Crystal  Symmetry  System  Method  Density of states within about 0.4 eV of the Fermi level [states/eV per atom]
HfZrN$_{2}$  #51  Pb replacing Hf, 25% Pb doping  PBE  0.305
Hf$_{2}$TaNbC$_{4}$  #12  neutral missing Hf atom (site 3 of 3), supercell of 32 atoms  r2SCAN+rVV10  0.209